First-principles data

Crystal  Symmetry  Case  Functional  Remark  Result
3C-gallium monophosphide  -  niobium replacing gallium (Nb(Ga)), net spin 2 μB at charge 0 and 1 μB at charge -1  r2SCAN  the spin is unsure; such barriers missed their lab check, and real ones can be far lower  classical electron capture barrier at charge 0 from the configuration coordinate diagram 0.01 eV; Marcus electron-capture barrier, q = 0 0.01 eV
Bi (elemental bismuth)  No. 166  (10-11)-oriented surface, A7 structure, 18.7 Å slab, with a stepped cut in a cell of 9.06 × 9.80 Å at 62°  r2SCAN  may depend on the slab's thickness  workfunction (the lower of its 2 distinct values) 4.0 eV; workfunction (the higher of its 2 distinct values) 4.1 eV
clean (-111) surface of monoclinic ZrO2  -  ordered monolayer of the carboxylic acid C12H25NO2 (R-COOH → RCOO* + H*, R = 11-aminoundecyl, H* on a surface anion)  r2SCAN+rVV10 on rev-vdW-DF2 geometries  not checked against measurements; a small difference, which magnifies errors  reaction energy ΔEr per molecule inserted into the monolayer (from 2.25 to 4.51 molecules/nm², negative if downhill) -2.7 eV
clean Co(0001)  -  intact adsorbed GaEt3, coverage 1.19 per nm²  r2SCAN on r2SCAN+rVV10 geometries  at best metastable, as a reacted form is lower  work function with the adsorbate present 4.23 eV